Calculated properties

According to DFT (PBEsol), Al-substituted perovskite SrHfO3 (1 Al_Hf + 1 H_i per 8 f.u.) (lowest-energy config. found, stress = 0, SG P1, pseudocubic a ≤ b ≤ c, single domain, 0 K, const. strain) (remark: the same calculation in r2SCAN+rVV10 missed its lab check; the cell is polar, so this may be a frozen ferroelectric's response) has a lowest principal static k-value of 24.9, an intermediate principal static dielectric constant of 26.9 and a max. principal static k-value of 45.1.

According to r2SCAN+rVV10 with PBEsol's Born charges and ε∞, TiO2:Al (rutile, 2 Al_Ti + 1 V_O in 16 f.u.) (lowest arrangement found, (110) film at -2% biaxial strain, space group Fmm2, the ideal rutile cell's axes a ≤ b, single domain at 0 K and fixed strain) (remark: this method missed its lab check; the rutile cell can't hold a distortion that may lower it; for one orientation of the dopants; the cell is polar, so this may be a frozen ferroelectric's response; undoped rutile TiO2 comes out much too soft) has a lowest principal static k-value of 34.0, an intermediate principal static dielectric constant of 45.2 and a max. principal static k-value of 107.

At the r2SCAN+rVV10 with PBEsol's Born charges and ε∞ level, SrTiO3 perovskite ((111) film at +1% biaxial strain, space group Cc, pseudocubic axes a ≤ b ≤ c, single domain at 0 K and fixed strain) (remark: this method missed its lab check; a very soft mode makes the permittivity uncertain normal to the film; functionals disagree over twofold along one direction; functionals disagree on how polar it is; the cell is polar, so this may be a frozen ferroelectric's response; omits the quantum motion that keeps real SrTiO3 non-polar) shows a lowest principal static k-value of 122, an intermediate principal static dielectric constant of 210 and a max. principal static k-value of 510.

According to DFT-LDA, rs-MgO (16-f.u. supercell, 4 Mg replaced with Be) (one quasi-random cell, (111) film at -1% biaxial strain, space group P1, pseudocubic axes a ≤ b ≤ c, single domain at 0 K and fixed strain) (remark: the same calculation in r2SCAN+rVV10 missed its lab check; for one orientation of the dopants; r2SCAN+rVV10 misses the rise in permittivity seen in real (Be,Mg)O films) has a lowest principal static k-value of 8.56, an intermediate principal static dielectric constant of 8.90 and a max. principal static k-value of 11.8.

At the r2SCAN+rVV10 with PBEsol's Born charges and ε∞ level, rutile-type TiO2 with 1 substitutional Al on the Ti sublattice and 1 interstitial Li per 16-formula-unit cell (energetically preferred among the configurations studied, no residual stress, space group No. 8 (Cm), a ≤ b (ideal rutile host axes), monodomain at 0 K with strain held fixed) (remark: this method missed its lab check; the rutile cell can't hold a distortion that may lower it; undoped rutile TiO2 comes out much too soft) shows a lowest principal static k-value of 77.2, an intermediate principal static dielectric constant of 88.6 and a max. principal static k-value of 142.